{"formula": "alpha-quartz silicon dioxide", "case": "vacancy–C defect pair (V_O–C_Si), charge -1, spin 1/2, about C1 symmetry, nucleus: O with 2 Si at 1.62 to 1.65 Å, 3.08 Å from the atom with the most spin", "xc": "DFT-HSE06", "¹⁷O HFC principal value A_ii (lowest in magnitude) [MHz]": -6.97, "¹⁷O HFC principal value A_ii (second largest in magnitude) [MHz]": -7.17, "¹⁷O HFC principal value A_ii (greatest in magnitude) [MHz]": -9.96, "core-polarization contribution to the ¹⁷O isotropic hyperfine coupling constant [MHz]": 0.44}
{"formula": "monoclinic hafnium dioxide", "sg": "P21/c, No. 14", "case": "Co on the Hf site, charge 0, spin 5/2, about C1 symmetry, nucleus: O with 1 Co at 2.11 Å and 3 Hf at 2.14 to 2.26 Å, 2.11 Å from the atom with the most spin", "xc": "DFT-HSE06", "remark": "a lower, rearranged state exists", "¹⁷O HFC principal value A_ii (lowest in magnitude) [MHz]": -4.93, "¹⁷O HFC principal value A_ii (second largest in magnitude) [MHz]": -5.89, "¹⁷O HFC principal value A_ii (greatest in magnitude) [MHz]": -15.2, "core-polarization contribution to the ¹⁷O isotropic hyperfine coupling constant [MHz]": 3.00}